Simulation summary

Calculations on the (11-20) surface of WC-type NbN (P-6m2) (8.8 Å film) with DFT (PBEsol) yield a surface energy of 3.22 J/m².
With DFT (PBEsol), we obtain for the (010) surface of AgAl3 (R-3m) (4.3 Å film) a surface energy of 1.14 J/m².
With DFT (PBE), we obtain for a (100)-oriented surface of MgZnTe2 (Pmn21) (8.9 Å film) a surface energy of 0.22 J/m².
Calculations on a (010)-oriented surface of Fe2SbAsS2 (P-1) (10.8 Å film) with SCAN (remark: doubtful: it includes the strain energy of another functional's geometry) yield a surface energy of 1.18 J/m².
With DFT (PBE), we obtain for a (11-20)-oriented surface of RhCo (P-6m2) (8.0 Å film) a surface energy of 2.30 J/m².
Calculations on a (001)-oriented surface of ZrPtSi (Pnma) (18.8 Å film) with PET-OMAD-S (machine-learned potential) yield a surface energy of 2.37 J/m².
With PET-MAD-S 1.6 (machine-learned potential), we obtain for a (11-20)-oriented surface of AgAl (R-3m) (8.9 Å film) a surface energy of 1.06 J/m².
With DFT (PBEsol), we obtain for a (100)-oriented surface of Ti2Mo2CN (I-4m2) (8.4 Å film) a surface energy of 2.18 J/m².